DFT results

According to r²SCAN, GaAu6Ge2 [C2/m] has a width of hyperbolic range of 0.00 eV and a mean interband ε2 from 800 to 2500 nm of 55.
At the r²SCAN level, AlGa2Cu2Ba [Cmcm] shows a width of hyperbolic range of 0.00 eV and a mean interband ε2 from 800 to 2500 nm of 30.
At the r²SCAN level, Ca3Hg2In [P4/mmm] shows a width of hyperbolic range of 0.00 eV and a mean interband ε2 from 800 to 2500 nm of 20.
According to r²SCAN, Ga3AgCu4La2 [P-4m2] has a width of hyperbolic range of 0.00 eV and a mean interband ε2 from 800 to 2500 nm of 41.